the gas-phase dissociative ionization e⁻ + AsOCl → AsO + Cl⁺ + 2 e⁻; PBE0-D3(BJ)//ωB97X-D3(BJ) (remark: not checked against measurements); thermodynamic threshold (T = 0 K) 16.45 eV